rhombohedral Ba₂AuN (No. 166) by PET-OMat-S (machine-learned potential) → GH 15.44 GPa, VRH Young's modulus 40.19 GPa, elastic stiffness c11 50.11 GPa, elastic stiffness c12 24.33 GPa, elastic stiffness c13 22.36 GPa, elastic stiffness c33 66.64 GPa
rhombohedral potassium hexafluorotantalate (KTaF₆) (No. 166) by r2SCAN → calculated smallest direct gap 6.918 eV
Sr2HfSe4 (Pbam) by SevenNet-l3i5+D3(BJ) (machine-learned potential) → atomic volume 27.8 Å³/atom
tetragonal ZrNiSi (No. 139) by TM (remark: doubtful: it includes the strain energy of another functional's geometry) → formation energy per atom -0.94 eV per atom
hexagonal YNiSb (No. 194), constrained to the YNiAs lattice by WC → net magnetization 0.00 μB/atom
trigonal TiGe₃C₄ (No. 156), constrained to the TiSi₃C₄ lattice by PBEsol → calculated energy gap 0.69 eV
rhombohedral PdNiF₆ (No. 148), strained +2.25% in shear between [0001] and [112̄0] by LDA+U+SOC → net magnetization 0.25 μB/atom; vs measured: unstrained PdNiF6 (LiSbF6 type, R-3): saturation moment per atom 0.177 μB (4.2 K, magnetization vs 1/H)
ZrCuGeSi (P4/nmm) by r2SCAN → atomic volume 16.0 Å³/atom
hexagonal CoAl₂ (No. 189) by HSE06 → formation energy per atom -0.26 eV per atom
V2MoRe (F-43m), on the lattice of V2MoCr by PBEsol → density of states N(E) averaged over approximately EF ± 0.2 eV 0.458 states/eV per atom, mean Fermi velocity ⟨vF⟩ 6.098 10⁵ m/s
SrMg2InSn (Fmm2) by LDA → density of states N(E) averaged over approximately EF ± 0.4 eV 0.296 states/eV per atom
hexagonal InYO₂ (No. 194) by HSE06 → formation energy per atom -1.65 eV per atom